First-principles data

formula & case & theory & remark & bond length Si-N [Å] & shortest bond length Si-Si [Å] & longest bond length Si-Si [Å] & bond length Si-O (to the adsorbate) [Å] \\
\hline
dimerized Si(100) (2×1) fully covered by NH$_{2}$/H pairs, one per dimer, with the NH$_{2}$ groups in line along one side of the row & surface Si atom (bonded to N and 2 Si, and to O of the adsorbate; 1.6 Å below the adsorbate-free surface's top heavy atom) beside reacted HCOOH (inserted into a surface Si-Si bond), coverage 0.85 per nm² & r²SCAN+rVV10 & other products may be lower & 1.71 & 2.33 & 2.37 & 1.67 \\